DFT results

compound  space group  case  method  remark  result  expt.
silicon(IV) oxide  No. 46  neutral vacancy on the O sublattice (site 3 of 3), 36 atoms/cell  HSE06@PBE  -  computed width of the largest electronic gap close to E_F 6.618 eV; computed HOMO-LUMO gap 6.618 eV  undoped SiO2 (amorphous, fused silica): band gap = 9.0 eV (298 K)
Ge1 Si1 W1  No. 107  -  r2SCAN meta-GGA  -  density of states within about 0.4 eV of the Fermi energy 0.156 states/eV per atom  -
ZrTiN2  P4/mmm  (110) surface, 6.7 Å film  DFT (PBEsol)  -  work function φ 2.5 eV  -
C1 Ge1 Si4  No. 44  (010)-oriented surface, film thickness 7.2 Å  DFT (PBEsol)  -  density of states within about 0.2 eV of the Fermi energy 0.236 states/eV per atom  -
Co1 Ge1 Ni1 Si1  No. 25  -  DFT (PBEsol)  -  heat of formation -0.4 eV/atom  -
1T-PtSe2  P-3m1  sheet, 1 layer  PBE+D3(BJ)  -  cleaving energy 0.7 J m-2  -
C6 Si5 Sn1  No. 156  neutral vacancy on the C sublattice (site 3 of 6), 36 atoms/cell  DFT (PBE)  doubtful  net spin magnetic moment per cell 0.400 Bohr magnetons; largest atomic spin magnetic moment 0.036 Bohr magnetons  -
rock-salt titanium(III) nitride  No. 225  (001)-oriented surface, film thickness 6.3 Å  DFT-LDA  -  surface energy σ 1.7 J m-2  -